Calculated properties

With DFT (LDA), we obtain for Cr4TiVC4 [C2/m] (same cell size and shape as Cr4HfVC4) a net spin moment of 0.00 Bohr magnetons per atom.